Simulation summary

Mn diffusion along the Σ11 (332)[1-10] symmetric tilt grain boundary in fcc Cu was studied in RPBE (remark: the same calculation in r2SCAN missed its lab check; may depend on the cell's width), where its activation energy in the easiest direction minus the bulk value equals -0.58 eV and its activation enthalpy of s·δ·D_gb relative to volume diffusion, lowest-energy direction equals -0.73 eV.
Within RPBE, O diffusion along the coincidence interface of Mo(110) with Ta-terminated WC-type TaN(0001) (15:14 lattice match, 0.4° rotation, strains of 1.4% and -0.7% in TaN) (remark: the same calculation in r2SCAN missed its lab check; an idealized interface; the path in the bulk is nearly flat, and its top is unsure) is found to have an activation energy in the easiest direction minus the bulk value of 1.44 eV and an activation enthalpy of s·δ·D_gb relative to volume diffusion, lowest-energy direction of -0.79 eV.
diffusion of Cu in the plane of the coincidence interface of Rh(111) with Si-terminated 3C-SiC(111) (4:3 lattice match, 30° rotation, strains of 0.7% and 0.7% in SiC) was studied in r2SCAN (remark: this method missed its lab check; an idealized interface; may depend on the cell's width), where its activation energy in the easiest direction minus the bulk value equals -0.45 eV and its activation enthalpy of s·δ·D_gb relative to volume diffusion, lowest-energy direction equals -0.69 eV.
Mg diffusion along the (10-12)[1-210] symmetric tilt grain boundary in hcp Ru was studied in r2SCAN (remark: this method missed its lab check; may depend on the cell's width), where its activation energy in the easiest direction minus the bulk value equals -1.19 eV and its activation enthalpy of s·δ·D_gb relative to volume diffusion, lowest-energy direction equals -1.78 eV.
W diffusion along the Σ17 (530)[001] symmetric tilt grain boundary in bcc Mo was studied in PBEsol (remark: the same calculation in r2SCAN missed its lab check; may depend on the cell's width), where its activation energy in the easiest direction minus the bulk value equals -1.79 eV and its activation enthalpy of s·δ·D_gb relative to volume diffusion, lowest-energy direction equals -1.79 eV.